At the rev-vdW-DF2 level, the (11-21) surface of Ni2Al3 (P-3m1) (outer planes as cut: Al/Ni/Al/Al at depths of 0.0/0.3/0.7/1.2 Å, axes: 4.0 × 4.0 × 4.9 Å) (remark: not checked against measurements) shows a specific surface energy (at mid-range chemical potentials) of 1.99 J/m², a specific surface energy (Al-poor limit) of 2.03 J/m² and a specific surface energy (Al-rich limit) of 1.94 J/m².
According to LDA on r²SCAN+rVV10 geometries, a vacuum-separated HfO2 (110) slab containing 8 cation planes and constructed from the non-centrosymmetric orthorhombic structure (space group Pca2_1) (polar axis: c, adsorbed HF: 3 per face, cell area: 36 Å²) (remark: not checked against measurements) has a specific surface energy (mean of both faces, relative to the crystal and free HF at 0 K) of -1.21 J/m², an E − E_ref (ref.: bulk monoclinic P21/c with isolated HF at 0 K) of -295.2 meV per cation, a parent-crystal ΔE vs. bulk monoclinic (P21/c) of 48.6 meV per cation and a reaction energy per HF taken up by the bare film (negative if exothermic) of -2.339 eV.
According to LDA on r²SCAN+rVV10 geometries, a free-standing (-101) film of 6 cation layers cut from monoclinic (P21/c) Hf0.5Zr0.5O2 (Hf and Zr in alternate planes, bare) (remark: not checked against measurements) has a specific surface energy (mean of both faces) of 1.52 J/m², an E − E(bulk monoclinic P21/c) of 555.9 meV per cation and a magnitude of the vacuum-level offset between the two faces of 0.00 eV.
According to r²SCAN+rVV10 on rescaled PBEsol geometries, the (4 3 0) face of nickel monoaluminide (Pm-3m) (unreconstructed, vicinal to (110), second most stable step-edge termination (PBEsol, mid-range chemical potentials), lowest-coordinated atom 8-fold Ni, deficit of 0.5 Al atoms per period relative to bulk plus terraces) (remark: not checked against measurements) has a specific surface energy (chemical potentials midway between the pure elements' limits) of 2.38 J/m².
According to optB88-vdW//rev-vdW-DF2, the (10-11) surface of NbSi2 (P6422) (outer planes as cut: Si/NbSi/Nb/NbSi at depths of 0.0/0.5/1.1/1.7 Å) (remark: not checked against measurements) has a specific surface energy (at mid-range chemical potentials) of 2.10 J/m².
According to PBEsol on r²SCAN+rVV10 geometries, a free-standing (111) film of 5 cation layers cut from monoclinic (P21/c) ZrO2 (with 1 H2O taken up on each face per 49 Å² cell) (remark: the same calculation in r2SCAN+rVV10 missed its lab check) has a specific surface energy (mean of both faces, relative to the crystal and free H2O at 0 K) of 0.77 J/m² and a reaction energy per H2O taken up by the bare film (negative if exothermic) of -1.570 eV.
According to PBEsol on r²SCAN+rVV10 geometries, anatase TiO2 (112) (bulk I41/amd, free-standing slab, 6 cation layers) (adsorbate-free) (remark: not checked against measurements) has a specific surface energy (mean of both faces) of 0.88 J/m² and a magnitude of the vacuum-level offset between the two faces of 0.01 eV.
At the optB88-vdW//rev-vdW-DF2 level, the (0 1 1) face of titanium disilicide (Fddd) (outer planes as cut: Si2/Si2/Ti2/Si2 at depths of 0.0/1.0/2.0/3.0 Å, axes: 4.8 × 8.3 × 8.5 Å) (remark: not checked against measurements; in this method the crystal is unstable against its neighbouring phases) shows a specific surface energy (at mid-range chemical potentials) of 1.94 J/m².